- hexagonal-diamond germanium, -2% biaxial strain in the (0001) plane: Tersoff (force field) frequency of the lowest Γ-point optical mode (negative values denote imaginary frequencies) 115.4 cm^-1
- hexagonal NbSiC2 (P63mc, hexagonal): r2SCAN meta-GGA heat of formation 0.03 eV/atom
- orthorhombic titanium orthosilicate (Pmma, orthorhombic): MACE-MPA-0 (machine-learned potential) average volume per atom 20.7 A^3/atom
- tetragonal YSc2AlN4 (I-4m2, tetragonal), -0.75% biaxial strain in the (001) plane: GGA-PBEsol out-of-plane strain ε_⊥ for the (001) orientation 0.426 %
- tetragonal GaAlP2 (P-4m2, tetragonal): DFT-LDA (remark: doubtful) electron band mass 0.47 m_0
- MnCoPt3Ni3 (Pmm2): GGA-PBE net magnetic moment μ 1.10 Bohr magnetons per atom
- monoclinic MgZnSi2N4 (Pc, monoclinic): RPBE electron band mass 0.34 m_0
- rhombohedral ZrTi3N4 (R-3m, rhombohedral), -1.6% biaxial strain in the (0001) plane: GGA-PBEsol unit-cell edge length a 2.990 angstrom, c-axis length 30.17 angstrom, ρ_calc 6.201 g/cc, average nearest-neighbor distance 2.116 angstrom, minimum first-shell coordination distance d_min of Zr 2.237 angstrom, maximum distance from Zr to its first-shell neighbors 2.237 angstrom
- rhombohedral In3AlO6 (R3, rhombohedral), +2% biaxial strain in the (10-10) plane: DFT-LDA (remark: doubtful) m_h* (harmonic average over directions) 1.820 m_0, total energy per atom referenced to zero strain 7.633 meV/atom
- tetragonal Nb4CN2 (I4/mmm, tetragonal), +1.5% biaxial strain in the (001) plane: r2SCAN meta-GGA average volume per atom 12.4 A^3/atom
- monoclinic Ag3Cu3Sn2 (Pm, monoclinic), -0.75% uniaxial strain along [010]: PET-OMAD-S (machine-learned potential) average volume per atom 16.0 A^3/atom
- hexagonal Pt6GeSi2 (P-6, hexagonal), at 9 GPa: GGA-PBE average DOS within approximately ±0.2 eV of the Fermi level 0.213 states/eV per atom
- orthorhombic CdSn2ZnO4 (Imm2, orthorhombic): DFT-LDA electron band mass 0.31 m_0
- cubic Mg2TlAl (F-43m, cubic): GGA-PBEsol average DOS within approximately ±0.2 eV of the Fermi level 0.420 states/eV per atom
- InGa3S4 (P3m1): r2SCAN+D3(BJ) theoretical direct band gap 1.794 eV
- monoclinic HfZr2O6 (C2, monoclinic), -3% uniaxial strain along [001]: GGA-PBE (remark: doubtful) m_h* (harmonic average over directions) 1.852 m_0